Calculated properties

1. monoclinic HfO$_{2}$ (P2$_{1}$/c, monoclinic), complex of substitutional N on the O site and substitutional N on the O site: HSE06 (remark: N_O–N_O(+6) may not be converged) binding energy (positive if they attract) (N_O(+2) + N_O(+4) → N_O–N_O(+6)) 1.48 eV
2. α-quartz SiO2 (P3221), S on O's site next to interstitial K: HSE06 (remark: S_O–K_i(+1) is lower with its parts further apart) binding energy (positive if they attract) (S_O(0) + K_i(+1) → S_O–K_i(+1)) 0.01 eV
3. ordered Hf$_{0.5}$Zr$_{0.5}$O$_{2}$ (Pc, monoclinic), complex of substitutional Y on the Zr site and substitutional Ta on the Hf site, long-range-ordered alloy: PBE0 (remark: some electrons of Ta_Hf–Y_Zr(-3) may be the host's own) binding energy (positive if they attract) (Ta_Hf(-2) + Y_Zr(-1) → Ta_Hf–Y_Zr(-3)) -0.04 eV
4. beta-Si3N4 (P63/m), vacancy of Si next to interstitial O: r²SCAN (remark: the host may rearrange around v_Si–O_i(-5); v_Si–O_i(-5) may not be converged; v_Si–O_i can rearrange into a lower defect; v_Si can rearrange into a lower defect; the host may rearrange around O_i(-2)) binding energy (positive if they attract) (v_Si(-3) + O_i(-2) → v_Si–O_i(-5)) -1.01 eV